Computed values

Q: What does r2SCAN give for the 1/2⟨110⟩{001} edge dislocation in cubic gallium arsenide (F-43m) (Burgers vector 1/2⟨110⟩, line along ⟨110⟩, glide plane (001), core structure: 5/7 ring, dipole array with cores 20 Å apart) (remark: the same calculation in HSE06 missed its lab check; the crystal between the cell's cores is strongly sheared)?
A: The E_HOMO − E_VBM(bulk) over both dislocation cores, with bulk E_g = 0.96 eV is 0.24 eV and the lowest unoccupied level relative to the bulk VBM (over both cores, bulk band gap 0.96 eV) is 0.36 eV.

Q: What does HSE06 on r2SCAN geometries give for the pure screw threading dislocation with b = [0001] in hexagonal indium nitride (P6_3mc) (pure screw, b = [0001] along its own line, minimum-energy core found, supercell with a ±b pair spaced 20 Å apart) (remark: this method missed its lab check; the cell has little or no gap, so it may not be converged)?
A: The energy of the highest occupied state above the bulk valence band maximum, for a bulk band gap of 0.68 eV is 1.17 eV and the LUMO energy above the bulk valence-band edge, with a bulk bandgap of 0.68 eV is 1.40 eV.

Task: estimate the r2SCAN result for the 30° 1/3⟨1-100⟩ partial dislocation on the basal plane in hexagonal aluminum nitride (P6_3mc) (Burgers vector 1/3⟨1-100⟩, line along ⟨11-20⟩, glide plane (0001), core structure: Al core: glide set, with its core atoms paired along the line; N core: glide set, unreconstructed, dipole array with cores 14 Å apart) (remark: the same calculation in HSE06 missed its lab check; the cell has little or no gap, so it may not be converged; bands overlap or are partly filled).
Answer: E_HOMO − E_VBM(bulk) over both dislocation cores, with bulk E_g = 4.91 eV 1.65 eV and lowest unoccupied level relative to the bulk VBM (over both cores, bulk band gap 4.91 eV) 1.64 eV

Task: estimate the dielectric-dependent r2SCAN hybrid on r2SCAN geometries result for the perfect 60° dislocation in ZnSe (F-43m) (Burgers vector 1/2⟨110⟩, line along ⟨110⟩, glide plane (111), core structure: glide set, with a 5/7 ring and a single period, dipole array with cores 20 Å apart) (remark: the same calculation in HSE06 missed its lab check).
Answer: E_HOMO − E_VBM(bulk) over both dislocation cores, with bulk E_g = 2.83 eV 1.22 eV and lowest unoccupied level relative to the bulk VBM (over both cores, bulk band gap 2.83 eV) 2.12 eV

Q: What does dielectric-dependent r2SCAN hybrid on r2SCAN geometries give for the Frank partial at the edge of an interstitial-type faulted loop in cubic aluminum arsenide (F-43m) (b = 1/3⟨111⟩, line direction ⟨110⟩, stacking fault on (111), lowest-energy core structure found, dislocation dipole array with core separation 19 Å) (remark: the same calculation in HSE06 missed its lab check; the cell has little or no gap, so it may not be converged)?
A: The E_HOMO − E_VBM(bulk) over both dislocation cores, with bulk E_g = 2.35 eV is 1.05 eV and the lowest unoccupied level relative to the bulk VBM (over both cores, bulk band gap 2.35 eV) is 1.58 eV.

Q: What does r2SCAN give for the Frank partial at the edge of a vacancy-type faulted loop in cubic boron nitride (F-43m) (b = 1/3⟨111⟩, line direction ⟨110⟩, stacking fault on (111), lowest-energy core structure found, dislocation dipole array with core separation 12 Å) (remark: the same calculation in HSE06 missed its lab check; the cell has little or no gap, so it may not be converged; bands overlap or are partly filled)?
A: The E_HOMO − E_VBM(bulk) over both dislocation cores, with bulk E_g = 5.0 eV is 1.04 eV and the lowest unoccupied level relative to the bulk VBM (over both cores, bulk band gap 5.0 eV) is 1.03 eV.

Task: estimate the r2SCAN result for the full screw dislocation in cubic carbon (Fd-3m) (Burgers vector b = 1/2⟨110⟩, ξ = ⟨110⟩, lowest-energy core configuration among those tried, dipole supercell, d_core–core = 10 Å) (remark: the same calculation in HSE06 missed its lab check).
Answer: energy of the highest occupied state above the bulk valence band maximum, for a bulk band gap of 4.38 eV 0.03 eV and LUMO energy above the bulk valence-band edge, with a bulk bandgap of 4.38 eV 3.66 eV

Task: estimate the HSE06 on r2SCAN geometries result for the full screw dislocation in cubic gallium antimonide (F-43m) (Burgers vector 1/2⟨110⟩, line along ⟨110⟩, core structure: glide set, reconstructed with a double period, dipole array with cores 21 Å apart) (remark: this method missed its lab check).
Answer: energy of the highest occupied state above the bulk valence band maximum, for a bulk band gap of 0.78 eV 0.13 eV and LUMO energy above the bulk valence-band edge, with a bulk bandgap of 0.78 eV 0.60 eV

Task: estimate the HSE06 on r2SCAN geometries result for the Frank partial at the edge of a vacancy-type faulted loop in cubic silicon (Fd-3m) (Burgers vector 1/3⟨111⟩, line along ⟨110⟩, fault plane (111), core structure: 5/7 ring, with every atom fourfold, dipole array with cores 16 Å apart) (remark: this method missed its lab check).
Answer: energy of the highest occupied state above the bulk valence band maximum, for a bulk band gap of 1.15 eV 0.17 eV and LUMO energy above the bulk valence-band edge, with a bulk bandgap of 1.15 eV 0.92 eV

Task: estimate the dielectric-dependent r2SCAN hybrid on r2SCAN geometries result for the full screw dislocation in cubic boron arsenide (F-43m) (Burgers vector 1/2⟨110⟩, line along ⟨110⟩, core structure: shuffle set, in the middle of a six-membered ring, dipole array with cores 17 Å apart) (remark: the same calculation in HSE06 missed its lab check).
Answer: energy of the highest occupied state above the bulk valence band maximum, for a bulk band gap of 1.9 eV 0.16 eV and LUMO energy above the bulk valence-band edge, with a bulk bandgap of 1.9 eV 1.32 eV

Q: What does dielectric-dependent r2SCAN hybrid on r2SCAN geometries give for the perfect screw dislocation in InP (F-43m) (Burgers vector 1/2⟨110⟩, line along ⟨110⟩, core structure: glide set, reconstructed with a double period, dipole array with cores 20 Å apart) (remark: the same calculation in HSE06 missed its lab check)?
A: The energy of the highest occupied state above the bulk valence band maximum, for a bulk band gap of 1.5 eV is 0.14 eV and the LUMO energy above the bulk valence-band edge, with a bulk bandgap of 1.5 eV is 1.39 eV.

Q: What does HSE06 on r2SCAN geometries give for the threading edge (a-type) dislocation in ZnO (P63mc) (Burgers vector 1/3⟨11-20⟩, line along [0001], glide plane (1-100), core structure: 8 ring, dipole array with cores 18 Å apart) (remark: this method missed its lab check)?
A: The energy of the highest occupied state above the bulk valence band maximum, for a bulk band gap of 2.54 eV is 0.21 eV and the LUMO energy above the bulk valence-band edge, with a bulk bandgap of 2.54 eV is 2.44 eV.

Task: estimate the HSE06 on r2SCAN geometries result for the 90° 1/3⟨1-100⟩ partial dislocation on the basal plane in hexagonal silicon carbide (P6_3mc) (4H polytype, Burgers vector 1/3⟨1-100⟩, line along ⟨11-20⟩, glide plane (0001), core structure: glide set, with the single-period reconstruction, dipole array with cores 19 Å apart) (remark: this method missed its lab check).
Answer: E_HOMO − E_VBM(bulk) over both dislocation cores, with bulk E_g = 3.14 eV 0.50 eV and lowest unoccupied level relative to the bulk VBM (over both cores, bulk band gap 3.14 eV) 2.61 eV

Task: estimate the HSE06 on r2SCAN geometries result for the 30° Shockley partial in BP (F-43m) (Burgers vector 1/6⟨112⟩, line along ⟨110⟩, glide plane (111), core structure: glide set, with its core atoms paired along the line, dipole array with cores 15 Å apart) (remark: this method missed its lab check).
Answer: E_HOMO − E_VBM(bulk) over both dislocation cores, with bulk E_g = 1.96 eV 0.16 eV and lowest unoccupied level relative to the bulk VBM (over both cores, bulk band gap 1.96 eV) 1.69 eV

Task: estimate the dielectric-dependent r2SCAN hybrid on r2SCAN geometries result for the 90° partial dislocation of Shockley type in cubic cadmium telluride (F-43m) (Burgers vector 1/6⟨112⟩, line along ⟨110⟩, glide plane (111), core structure: glide set, unreconstructed, dipole array with cores 22 Å apart) (remark: the same calculation in HSE06 missed its lab check; the cell has little or no gap, so it may not be converged).
Answer: E_HOMO − E_VBM(bulk) over both dislocation cores, with bulk E_g = 1.82 eV 1.15 eV and lowest unoccupied level relative to the bulk VBM (over both cores, bulk band gap 1.82 eV) 1.63 eV

Task: estimate the HSE06 on r2SCAN geometries result for the Lomer edge dislocation in AlSb (F-43m) (Burgers vector 1/2⟨110⟩, line along ⟨110⟩, glide plane (001), core structure: 5/7 ring, dipole array with cores 22 Å apart) (remark: this method missed its lab check; the crystal between the cell's cores is strongly sheared).
Answer: E_HOMO − E_VBM(bulk) over both dislocation cores, with bulk E_g = 1.79 eV 0.34 eV and lowest unoccupied level relative to the bulk VBM (over both cores, bulk band gap 1.79 eV) 1.19 eV

Q: What does dielectric-dependent r2SCAN hybrid on r2SCAN geometries give for the Frank partial of interstitial type in ZnS (F-43m) (Burgers vector 1/3⟨111⟩, line along ⟨110⟩, fault plane (111), lowest core structure found, dipole array with cores 19 Å apart) (remark: the same calculation in HSE06 missed its lab check)?
A: The E_HOMO − E_VBM(bulk) over both dislocation cores, with bulk E_g = 3.95 eV is 0.98 eV and the lowest unoccupied level relative to the bulk VBM (over both cores, bulk band gap 3.95 eV) is 3.68 eV.

Q: What does r2SCAN give for the Frank partial at the edge of a vacancy-type faulted loop in cubic germanium (Fd-3m) (Burgers vector 1/3⟨111⟩, line along ⟨110⟩, fault plane (111), core structure: 5/7 ring, with every atom fourfold, dipole array with cores 17 Å apart) (remark: the same calculation in HSE06 missed its lab check; the cell has little or no gap, so it may not be converged; bands overlap or are partly filled)?
A: The energy of the highest occupied state above the bulk valence band maximum, for a bulk band gap of 0.34 eV is 0.03 eV and the LUMO energy above the bulk valence-band edge, with a bulk bandgap of 0.34 eV is 0.02 eV.

Task: estimate the dielectric-dependent r2SCAN hybrid on r2SCAN geometries result for the Frank-Shockley partial with b = 1/6⟨20-23⟩ in hexagonal gallium nitride (P6_3mc) (Burgers vector 1/6⟨2-203⟩, line along ⟨11-20⟩, fault plane (0001), core structure: 5/7 ring, with every atom fourfold, dipole array with cores 16 Å apart) (remark: the same calculation in HSE06 missed its lab check).
Answer: E_HOMO − E_VBM(bulk) over both dislocation cores, with bulk E_g = 3.7 eV 1.91 eV and lowest unoccupied level relative to the bulk VBM (over both cores, bulk band gap 3.7 eV) 3.29 eV

Task: estimate the r2SCAN result for the Frank partial of vacancy type in AlP (F-43m) (Burgers vector 1/3⟨111⟩, line along ⟨110⟩, fault plane (111), lowest core structure found, dipole array with cores 19 Å apart) (remark: the same calculation in HSE06 missed its lab check).
Answer: E_HOMO − E_VBM(bulk) over both dislocation cores, with bulk E_g = 1.92 eV 1.16 eV and lowest unoccupied level relative to the bulk VBM (over both cores, bulk band gap 1.92 eV) 1.41 eV

Task: estimate the r2SCAN result for the Frank partial at the edge of an interstitial-type faulted loop in cubic indium arsenide (F-43m) (b = 1/3⟨111⟩, line direction ⟨110⟩, stacking fault on (111), lowest-energy core structure found, dislocation dipole array with core separation 22 Å) (remark: the same calculation in HSE06 missed its lab check; the cell has little or no gap, so it may not be converged; bands overlap or are partly filled).
Answer: E_HOMO − E_VBM(bulk) over both dislocation cores, with bulk E_g = 0.08 eV 0.45 eV and lowest unoccupied level relative to the bulk VBM (over both cores, bulk band gap 0.08 eV) 0.49 eV